Calculated properties

Calculations on AlH3(N(CH3)3) adsorbed on Al/Sc-terminated Al3Sc(111) precovered with 2.5 Me-amd per nm² (2.03 nm² cell, Me-amd: N,N'-dimethylacetamidinate) with rev-vdW-DF2 (remark: the layer rearranges into a higher form than its reference, and a lower one may exist; it may split as it lands) yield a longest Al-H bond length within the adsorbate of 1.73 Å.